{"compound": "orthorhombic Hg2ZnTe3", "space_group": "Imm2, orthorhombic", "method": "Stillinger-Weber (force field)", "bulk modulus K [GPa]": 45}
{"compound": "cubic BaSrAlTaO6", "space_group": "F-43m, cubic", "method": "PBEsol", "bulk modulus K [GPa]": 180}